First-principles data

r2SCAN with semicore states run on amorphous In-Ga-Zn oxide (In:Ga:Zn = 2:1:1), Zn atom (bonded to 4 O at 1.93 to 2.03 Å), defect-free, quenched sample 1 (remark: such values missed their lab check; a learned potential made the glass) finished: ⁶⁷Zn C_Q = -16.3 MHz
HSE06 on r2SCAN geometries run on amorphous ternary oxide containing indium and gallium in a mole ratio of 3 to 1, O atom (bonded to 2 In and 1 Ga; 3.75 Å from the defect) at interstitial H (charge -1; as a hydroxyl; nearest metals In at 2.6 Å, Ga at 2.8 Å, Ga at 2.8 Å, In at 2.9 Å and Ga at 3.0 Å) (remark: such values missed their lab check; a learned potential made the glass; it may ionize in a larger cell; metals trap two of the electrons, and in HSE06 such forms are almost never as stable as charge +1) finished: C_Q(¹⁷O) = 5.36 MHz
HSE06 on r2SCAN geometries run on a-In–Ga–Zn–O with cation ratio In:Ga:Zn = 1:1:4, O atom (bonded to 1 In and 3 Zn; 3.71 Å from the defect) at interstitial H (charge +1; as a hydroxyl; nearest metals Zn at 2.3 Å, Zn at 2.5 Å, Zn at 2.5 Å, In at 2.6 Å and Ga at 2.7 Å) (remark: such values missed their lab check; a learned potential made the glass) finished: C_Q(¹⁷O) = 3.15 MHz
r2SCAN (VASP) run on Al3Sc (scandium trialuminide) (space group Pm-3m, cubic), substitutional Pd on the Sc sublattice at an anti-phase boundary on (111), with a shift of 1/2[1-10] finished: relaxation volume at a bulk-like site far from the fault plane = -2.4 Å³